DFT results

1. GaFeNb4 (space group P4/mcc, #124): r²SCAN formation energy per atom -0.12 eV/atom
2. orthorhombic RuSrO3: r²SCAN formation energy per atom -2.05 eV/atom
3. HfBaSi3O9 (space group P-6c2, #188): r²SCAN formation energy per atom -3.32 eV/atom
4. AgSbO3 (space group C2/m, #12): r²SCAN formation energy per atom -1.14 eV/atom
5. PtNiW (space group Pmmn, #59): r²SCAN formation energy per atom -0.17 eV/atom
6. Ni4MnTh (space group F-43m, #216): r²SCAN formation energy per atom -0.33 eV/atom
7. Ti8PbSi15O48 (space group P1, #1): r2SCANh formation energy per atom -3.02 eV/atom
8. Ta3TiS6 (space group P6_322, #182): r2SCAN+rVV10 formation energy per atom -1.43 eV/atom
9. NbOI3 (space group C2, #5): r2SCAN+rVV10 formation energy per atom -1.21 eV/atom
10. Y3AsSe3 (space group Immm, #71): r2SCAN+rVV10 formation energy per atom -2.04 eV/atom
11. GaBa3N3 (space group P6_3/m, #176): r²SCAN formation energy per atom -0.69 eV/atom
12. TaGaLaBaN3 (space group Cmcm, #63): r²SCAN formation energy per atom -1.33 eV/atom
13. HgHfSc3B7 (space group P-3m1, #164): r²SCAN formation energy per atom -0.86 eV/atom
14. MgCa3Te4 (space group I4/mmm, #139): r2SCAN+rVV10 formation energy per atom -1.66 eV/atom
15. Bi2Pd5Te2 (space group P-6m2, #187): r2SCAN+rVV10 formation energy per atom -0.27 eV/atom
16. IrInBi12Y2O24 (space group R-3, #148): r²SCAN formation energy per atom -1.50 eV/atom